| Formula | Theory | Stretched C-H bond length in the TS geometry (bond breaking) [Å] | Rigid-slab imaginary frequency at the first-order saddle point, given as a positive number [cm⁻¹] | Total net Bader charge of the adsorbed species in the TS geometry [e] | Zero-point energy correction to the forward activation energy [eV] |
|---|---|---|---|---|---|
| CH3C(C)CH(ads) → CH2C(C)CH(ads) + H(ads) on the Ru(10-15) surface | rev-vdW-DF2 | 1.50 | 750 | -0.87 | -0.15 |